Task: estimate the the learned potential PET-OMATPES, at its own relaxed structure and not DFT's result for rhombohedral Li4LaNi2N3 (space group R-3m).
Answer: equilibrium volume predicted by a machine-learned interatomic potential 12.26 Å3/atom, formation energy ΔEf with structures relaxed and evaluated by a machine-learned interatomic potential -0.607 eV/atom and energy relative to competing phases from a machine-learning potential at its own optimized geometries 38 meV atom⁻¹

Task: estimate the the learned potential PET-OMATPES, at its own relaxed structure and not DFT's result for SrCo5Sb3 (space group Cmcm).
Answer: equilibrium volume predicted by a machine-learned interatomic potential 18.27 Å3/atom, formation energy ΔEf with structures relaxed and evaluated by a machine-learned interatomic potential -0.106 eV/atom and energy relative to competing phases from a machine-learning potential at its own optimized geometries 198 meV atom⁻¹

Task: estimate the the learned potential PET-OMATPES, at its own relaxed structure and not DFT's result for monoclinic NbVSCl5 (space group P2/m).
Answer: equilibrium volume predicted by a machine-learned interatomic potential 24.14 Å3/atom, formation energy ΔEf with structures relaxed and evaluated by a machine-learned interatomic potential -1.447 eV/atom and energy relative to competing phases from a machine-learning potential at its own optimized geometries 58 meV atom⁻¹

Q: What does the learned potential PET-OMATPES, at its own relaxed structure and not DFT's give for rhombohedral LiCo2SbO6 (space group R3)?
A: The equilibrium volume predicted by a machine-learned interatomic potential is 9.39 Å3/atom, the formation energy ΔEf with structures relaxed and evaluated by a machine-learned interatomic potential is -1.526 eV/atom and the energy relative to competing phases from a machine-learning potential at its own optimized geometries is 61 meV atom⁻¹.